Simulation summary

L12 Pd3Au | DFT-PBEsol | B0 198 GPa
gold dioxide(001) surface [I4_1/amd, tetragonal], 11.8 Å thin film | DFT-PBEsol | density of states within about 0.2 eV of the Fermi energy 0.855 states/eV per atom
ferrous iodide [P-3m1, trigonal], 2D form, 1-layer-thick film | DFT (LDA) (remark: not the ground state) | workfunction 5.0 eV
Pt2Mo-type VNi2(001) surface, 11.3 Å thin film | DFT (LDA) | density of states within about 0.2 eV of the Fermi energy 1.167 states/eV per atom